Simulation summary

When P-3m1 Co2AlSi2(01-11) on F-43m GaSb(100) is calculated with r2SCAN+rVV10, the shortest distance across is 2.38 Å and the interface dipole is 0.53 eV.
We ran r2SCAN+rVV10 on P-31c Ti3O(10-10) on F-43m ZnS(110) and found that its shortest distance across is 2.28 Å and its interface dipole is -1.46 eV.